DFT results

Formula	Symmetry	System	Method	RPA-corrected iron vacancy formation energy [eV]
Fe2ErSi2	I4/mmm	neutral v_{Fe}	r²SCAN with the RPA's correction	1.95